DFT results

Within HSE06+D3, carbon ditelluride (CTe2) in Pbcn (-1.6% biaxial strain in the (001) plane) is found to have a length of lattice vector a of 6.522 angstrom, a lattice parameter b of 8.433 angstrom, a unit-cell edge length c of 8.251 angstrom, a crystallographic density Dx of 3.911 g/cm³, a mean nearest-neighbour (NN) spacing of 1.896 angstrom and a shortest C–X distance (X in the first shell) of 1.896 angstrom.